When Hf2NbC2N (space group I4mm) is calculated with PET-MAD-S 1.6 (machine-learned potential), the wavenumber of the lowest-lying optical phonon at the Brillouin zone centre (negative if imaginary) is 109.6 cm-1.
When K2ZrMoSe6 (space group P4/mmm) (at 6 GPa) is calculated with DFT-PBEsol, the N(E) within ~0.2 eV of EF is 0.667 states/eV per atom.